Simulation summary

We ran optB88-vdW//rev-vdW-DF2 on the cleavage reaction N2H4(a) → 2 NH2(a) on the N(CH3)2-covered Mo(110) facet (4.5 N(CH3)2 per square nanometre) (1.12 nm² cell) (remark: the same calculation in rev-vdW-DF2 missed its lab check on clean surfaces' barriers; the layer rearranges into a higher form than its reference, and a lower one may exist; the barrier may be too high, as the path starts above the reactants' lowest state) and found that its activation barrier from the adsorbed reactant is 0.86 eV and its reverse activation barrier from the separately adsorbed products is 3.75 eV.
We ran r2SCAN+rVV10//rev-vdW-DF2 on the reaction Cu(P(CH3)3)(acac)* → Cu(P(CH3)3)* + acac* on Al-terminated θ-CuAl2(001) precovered with 15.9 Al per nm² (1.83 nm² cell, acac: acetylacetonate) (remark: the same calculation in rev-vdW-DF2 missed its lab check on clean surfaces' barriers; an adsorbed state may be short-lived; the saddle has no imaginary mode on a rigid slab) and found that its activation barrier from the adsorbed reactant is 0.20 eV.
We ran rev-vdW-DF2 on the reaction Si2H6* → 2 SiH3* on Ir(111) precovered with 2.5 Me-amd per nm² (1.61 nm² cell, Me-amd: N,N'-dimethylacetamidinate) (remark: this method missed its lab check on clean surfaces' barriers; it may split as it lands; the path may rise further; only an estimate, as no saddle converged) and found that its activation barrier from the adsorbed reactant is 0.57 eV.
We ran optB88-vdW//rev-vdW-DF2 on the reaction Ru(CH3)Cp(CO)2* → Ru(cyclo[CCHCHCHCH])(CH3)(CO)2* + H* on Ru(0001) precovered with 6.3 CH3 per nm² (1.59 nm² cell) (remark: the same calculation in rev-vdW-DF2 missed its lab check on clean surfaces' barriers; the layer rearranges into a higher form than its reference, and a lower one may exist; the search may have missed a lower arrangement of the layer) and found that its activation barrier from the adsorbed reactant is 0.56 eV and its energy of the transition state less that on the clean surface, both relative to the gas is 1.52 eV.
We ran optB88-vdW//rev-vdW-DF2 on the reaction Rh(C2H4)2(Cp)* → Rh(cyclo[CCHCHCHCH])(C2H4)2* + H* on Rh(211) precovered with 7.9 NH per nm² (1.78 nm² cell) (remark: the same calculation in rev-vdW-DF2 missed its lab check on clean surfaces' barriers) and found that its activation barrier from the adsorbed reactant is 1.04 eV and its energy of the transition state relative to the gas-phase reactant is 0.00 eV.
We ran r2SCAN+rVV10//rev-vdW-DF2 on the reaction Si2Cl6* → 2 SiCl3* on Si-terminated CoSi2(111) precovered with 8.1 Cl per nm² (1.12 nm² cell) (remark: the same calculation in rev-vdW-DF2 missed its lab check on clean surfaces' barriers; the surface itself rearranges; the barrier may be too high, as the path starts above the reactants' lowest state; the layer rearranges into a higher form than its reference, and a lower one may exist; only an estimate, as no saddle converged; further bonds break past the saddle) and found that its activation barrier from the adsorbed reactant is 6.16 eV.
We ran r2SCAN+rVV10//rev-vdW-DF2 on *CHOH → *COH + *H on NiAl(100) (Al-terminated) (remark: the same calculation in rev-vdW-DF2 missed its lab check) and found that its activation barrier from the adsorbed reactant is 1.49 eV.
When the dissociation of adsorbed MoO2Cl2 into adsorbed MoOCl2 and O on I-covered, Si-terminated tetragonal MoSi2(112) (5.6 I nm⁻²) (1.24 nm² cell) is calculated with RPBE//rev-vdW-DF2 (remark: the surface itself rearranges; the layer rearranges into a higher form than its reference, and a lower one may exist; the search may have missed a lower arrangement of the layer; the reactant is unbound in this method, so this means little), the activation barrier from the adsorbed reactant is 0.54 eV.
We ran r2SCAN+rVV10//rev-vdW-DF2 on the reaction Hf(NH3)Br3* → Hf(NH2)Br3* + H* on Hf/N-terminated HfN(100) (remark: the same calculation in rev-vdW-DF2 missed its lab check; the barrier may be too low, as DFT didn't follow the whole path) and found that its activation barrier from the adsorbed reactant is 0.28 eV.
We ran r2SCAN+rVV10//rev-vdW-DF2 on CH3CHCHC(ads) → CH3CCHC(ads) + H(ads) on RuAl(110) with mixed Al/Ru termination (remark: the same calculation in rev-vdW-DF2 missed its lab check; the slab's lower magnetic state isn't used) and found that its activation barrier from the adsorbed reactant is 0.62 eV.
We ran RPBE//rev-vdW-DF2 on the reaction Ni(CH2CHCH2)(Cp)* → Ni(cyclo[CCHCHCHCH])(CH2CHCH2)* + H* on Ni/Si-terminated NiSi(111) precovered with 5.2 Cl per nm² (1.16 nm² cell) (remark: the layer rearranges into a higher form than its reference, and a lower one may exist; the search may have missed a lower arrangement of the layer; the reactant is unbound in this method, so this means little) and found that its activation barrier from the adsorbed reactant is 1.71 eV.
When the reaction TiCpCl3* → TiCpCl2* + Cl* on Si-terminated C54-TiSi2(111) precovered with 8.8 Si per nm² (1.36 nm² cell) is calculated with RPBE//rev-vdW-DF2 (remark: the reactant is unbound in this method, so this means little), the activation barrier from the adsorbed reactant is 0.77 eV.